Computed values

Q: What does DFT-r2SCAN give for Hf2BaF11 (Ibam, #72)?
A: The ρλ along the worst axis is 228 ×10⁻¹⁶ Ω m² and the spin polarisation of the current is -100 %.

Q: What does r2SCAN+rVV10 give for C7H7NO6Sr (P-1)?
A: The incompressibility is 32 GPa.

Task: estimate the DFT-HSE06 result for WBa2N3 (P-1, #2).
Answer: calculated band-gap energy 1.3 eV

Q: What does DFT-r2SCAN give for Cr3Si4 (I4/mmm, #139)?
A: The absorptive part of the interband relative permittivity at 0.5 eV is 17, the absorptive part of the interband relative permittivity at 0.75 eV is 20, the absorptive part of the interband relative permittivity at 1 eV is 27, the absorptive part of the interband relative permittivity at 1.25 eV is 33, the absorptive part of the interband relative permittivity at 1.5 eV is 18 and the absorptive part of the interband relative permittivity at 2 eV is 14.

Q: What does r2SCAN+rVV10 give for TaTl2Br4Cl2 (C2/m, #12)?
A: The distance between the nearest tantalum and chlorine atoms is 2.34 Å, the distance between the nearest tantalum and bromine atoms is 2.60 Å and the distance between the nearest thallium and bromine atoms is 3.32 Å.

Q: What does r2SCAN+rVV10 give for MoV2Te5Se (Cm, #8)?
A: The ratio of bulk modulus to shear modulus is 1.62, the speed of longitudinal sound waves is 3.01 km/s, the shear-wave speed cs is 1.75 km/s, the mean sound speed is 1.95 km/s, the Debye temperature θD is 198 K and the theoretical minimum κL is 0.42 W/(m·K).

Q: What does DFT-r2SCAN give for PdCs2I6 (I4/mmm, #139)?
A: The r²SCAN bandgap excluding SOC is 0.46 eV.

Task: estimate the DFT-r2SCAN result for HfCoZn (P-62m).
Answer: distance between the nearest cobalt and zinc atoms 2.44 Å and distance between the nearest hafnium and cobalt atoms 2.67 Å

Q: What does DFT-r2SCAN give for SnIr3La2 (R-3m, #166)?
A: The unscreened Drude ħω_p is 4.10 eV, the unscreened plasma energy (minimum over polarisation directions) is 3.58 eV, the lowest bulk plasmon energy is 12.88 eV, the plasmonic figure of merit −ε′/ε″ at 633 nm is 0.07, the percentage of solar radiation absorbed by an opaque slab is 41 % and the daylight transmittance of a 10 nm film is 24 %.

Q: What does DFT-r2SCAN give for Au6Sr2Ba (P6/mmm, #191) (remark: metallic, and in good metals electrons carry most of the heat)?
A: The ratio of bulk modulus to shear modulus is 3.09, the speed of longitudinal sound waves is 2.75 km/s, the shear-wave speed cs is 1.31 km/s, the mean sound speed is 1.47 km/s, the Debye temperature θD is 147 K and the theoretical minimum κL is 0.34 W/(m·K).

Task: estimate the DFT-r2SCAN result for Zn3AgBa (Fmm2, #42).
Answer: real dielectric function ε1(633 nm) -15 and Im(ε) at 633 nm 18

Task: estimate the r2SCAN+rVV10 shifted to the HSE06 gap result for C4H6N6O3 (C2/c, #15).
Answer: static refractive index n(0) 1.81, high-frequency dielectric constant 3.29, n at 589 nm 1.89, zero-frequency electronic birefringence Δn(0) 0.508, optical anisotropy Δn (589 nm) 0.621 and reciprocal dispersive power 12

Q: What does DFT-r2SCAN give for Zn4AuAg (C2/m, #12)?
A: The atomic volume is 15 A^3/atom.

Task: estimate the DFT-r2SCAN result for Pt5Ni6Fe (Immm, #71).
Answer: m(Fe) 3.31 Bohr magnetons

Q: What does DFT-r2SCAN give for TcKRb2O4 (I-4, #82)?
A: The electron effective mass is 2.00 m_e.

Q: What does DFT-r2SCAN give for Ni5TiSb (P4/mmm, #123)?
A: The unscreened Drude ħω_p is 2.36 eV, the unscreened plasma energy (minimum over polarisation directions) is 2.06 eV, the lowest bulk plasmon energy is 14.72 eV, the plasmonic figure of merit −ε′/ε″ at 633 nm is 0.44, the percentage of solar radiation absorbed by an opaque slab is 35 % and the daylight transmittance of a 10 nm film is 16 %.

Q: What does r2SCAN shifted to the HSE06 gap give for LiNbO3-type ZnPbO3 (R3c, #161)?
A: The ordinary-ray index of refraction at a wavelength of 589 nm is 2.76 and the real part of the refractive index for E ∥ c at 589 nm is 2.73.

Task: estimate the DFT-r2SCAN result for PdIrNb (Cmcm, #63).
Answer: calculated band gap with SOC 0.00 eV

Task: estimate the DFT-r2SCAN result for Al5Ag5Ba2 (Pmmm, #47).
Answer: atomic volume 22 A^3/atom

Task: estimate the r2SCAN + SOC result for AgRb3Cs4Cl8 (C2/m, #12).
Answer: spin splitting ΔEVB 0.00 meV, valence-band spin-splitting strength αv 0.00 eV Å, spin splitting of the conduction band 0.00 meV and CB spin-splitting coefficient α 0.00 eV Å

Task: estimate the DFT-r2SCAN result for Pd3Ni2Fe3 (Pmmm, #47).
Answer: density of states at the Fermi level 0.54 per eV per atom

Q: What does DFT-r2SCAN give for CuCoZr6 (I4/mmm, #139)?
A: The atomic volume is 20 A^3/atom.

Q: What does DFT-r2SCAN give for Cu2Pa3Si4 (C2/m, #12)?
A: The ⟨V_Bader⟩(Pa) is 21.4 Å^3, the ⟨V_Bader⟩(Cu) is 15.4 Å^3 and the ⟨V_Bader⟩(Si) is 17.8 Å^3.

Q: What does DFT-r2SCAN give for Zn5Ir6Ti (Cmmm, #65)?
A: The plasma energy ħω_p is 5.75 eV, the rms Fermi velocity ⟨v_F²⟩^(1/2) is 6.85 ×10⁵ m/s, the ρ0 × λ is 10.7 ×10⁻¹⁶ Ω m², the minimum plasma energy ħω_p is 5.47 eV, the maximum plasma energy ħω_p is 6.26 eV and the resistivity × MFP along the best axis is 9.46 ×10⁻¹⁶ Ω m².